First-principles data

Task: estimate the HSE06 result for monoclinic SnGa2Al2As2Se (C2, no. 5).
Answer: volume per atom 25.0 Å³/atom

Task: estimate the PBEsol result for monoclinic GaAl2As2Bi (Cm, no. 8).
Answer: volume per atom 25.5 Å³/atom

Q: What does PBEsol give for AgIn2NiBiSb (C2) (at 8 GPa)?
A: The volume per atom is 19.6 Å³/atom.

Task: estimate the rVV10 result for trigonal Re3TaS4Se4 (P3m1, no. 156).
Answer: volume per atom 20.4 Å³/atom